Q: What does r2SCAN+rVV10 give for a freestanding ZrO$_2$ membrane with (011) faces and 8 cation layers, derived from the polar oIII polymorph (Pca2_1) (polar axis [001], clean surfaces, cell relaxed in plane, unrelaxed areas, surfaces named by the polarization before relaxation) (remark: not checked against measurements; the film left that phase as it relaxed, and what it became depends on the search)?
A: The ⟨d$_M$–O⟩ for μ_3-O at the positive polar surface is 2.14 Å and the mean net Bader charge of O coordinated to 3 metal atoms at the positive polar face is -1.32 e.

Q: What does r2SCAN+rVV10 give for a freestanding (112)-oriented tetragonal HfO$_2$ (P42/nmc) thin film with a thickness of 8 cation layers (indices referred to a 3.6 × 3.6 × 5.2 Å cell, 1 × (2 N substituting for 3 O) per 36 Å² surface cell on each side) (remark: not checked against measurements; the film left that phase as it relaxed, and what it became depends on the search)?
A: The avg. O bond length (O CN = 3, lower-E$_{vac}$ side) is 2.13 Å and the mean Bader charge on O atoms coordinated by 3 cations on the lower-vacuum-level face is -1.33 e.

Task: estimate the r2SCAN+rVV10 result for a free-standing (010) slab of monoclinic (P21/c) Hf$_{0.5}$Zr$_{0.5}$O$_2$ with 6 cation layers (alternating Hf/Zr layers, coverage of 2 NH$_3$ per 27 Å² surface cell on each side) (remark: not checked against measurements; sensitive to the arrangement of H).
Answer: mean cation–O bond length for 3-coordinate O on the higher-vacuum-level side 2.13 Å, average Bader charge of 3-fold cation-coordinated oxygen at the higher-vacuum-level surface -1.33 e, mean bond length of OH with 2 nearest-neighbour cations at the face of higher vacuum energy 2.20 Å and mean net charge per OH from Bader analysis (bound to 2 cations, higher-vacuum-level face) -0.72 e

Task: estimate the r2SCAN+rVV10 result for a free-standing (100) film of 6 cation layers cut from β (C2/m) Ga2O3 (indexed on a 12.2 × 3.0 × 5.8 Å cell, bare) (remark: not checked against measurements).
Answer: average surface M–O_3c bond length 1.95 Å and mean Bader charge of 3-coordinate oxygen at the surface -1.27 e

Task: estimate the r2SCAN+rVV10 result for a freestanding (100)-oriented film of θ-phase Al$_2$O$_3$ (C2/m, 6 cation layers thick) (indices based on a 11.8 × 2.9 × 5.6 Å unit cell, 2×1 supercell, coverage of 1 H$_2$O per 33 Å² on each side) (remark: not checked against measurements).
Answer: average surface M–O_3c bond length 1.88 Å, mean Bader charge of 3-coordinate oxygen at the surface -1.66 e, mean cation–H$_2$O bond distance for 1-fold coordinated H$_2$O at the surface 2.06 Å and ⟨q$_{Bader}$⟩ of μ_1-H$_2$O at the surface -0.01 e